Simulation summary

shorted parallel-plate capacitor made of (0001)-oriented WZ Al0.67Sc0.33N and (111)-oriented, tantalum-terminated TaN electrodes, 8 cation planes thick, ordered alloy with zigzag chains of the rarer cation, rock-salt TaN strained to fit the film, abrupt single-domain model, polarized from bottom to top, with one N moved from the film's outermost layer into the electrode at the bottom interface, one per 55 Å², neutral cell
functional: RPBE on r2SCAN+rVV10 geometries
remark: not checked against measurements; the electrode is strained by up to 5.4%; an electrode reconstructed
energy to move that N into the electrode: 1.56 eV

shorted parallel-plate capacitor made of (0001)-oriented WZ AlN and (101)-oriented, oxygen-terminated RuO2 electrodes, 8 cation planes thick, rutile RuO2 strained to fit the film, single domain, polarized from bottom to top, with one N moved from the film's outermost layer into the electrode at the top interface, one per 50 Å², neutral cell
functional: PBEsol on r2SCAN+rVV10 geometries
remark: not checked against measurements; an electrode reconstructed
energy to move that N into the electrode: 5.98 eV